{"formula": "GaSc4SbN", "sg": "Cmcm, no. 63", "xc": "DFT (r2SCAN)", "total spin magnetic moment with spin-orbit coupling [μB per formula unit]": 0.79}
{"formula": "PtFe2Zr6", "sg": "Immm, no. 71", "xc": "DFT (r2SCAN)", "total spin magnetic moment with spin-orbit coupling [μB per formula unit]": 0.31}